Calculated properties

When Hg substituting for B (HgB) (site 2 of 2) in AlB3N4 (P-4m2) (16.7% Hg substitution) is calculated with DFT (PBE) (remark: doubtful: the moment doesn't fit the electron count, so bands are partly filled on this k-mesh), the net spin moment of the cell is 0.527 μB and the largest spin moment on one atom is 0.084 μB.

When P substituting for Se (PSe) (site 2 of 2) in Zn3S2Se (Cm) (on 1 of 6 sublattice sites) is calculated with DFT (r2SCAN) (remark: doubtful), the net spin moment of the cell is 0.240 μB and the largest spin moment on one atom is 0.053 μB.

When a neutral N monovacancy (VN) (site 4 of 4) in Al2TaNbN4O2 (P1) (30-site supercell) is calculated with r2SCAN+D3(BJ)-ATM, the net spin moment of the cell is 1 μB and the largest spin moment on one atom is 0.212 μB.

We ran HSE03 on Cl substituting for S (Cl_S) (4-fold site) in In2V2O3S3 (C2) (11.1% Cl substitution) and found that its net spin moment of the cell is 12.17 μB and its largest spin moment on one atom is 1.492 μB.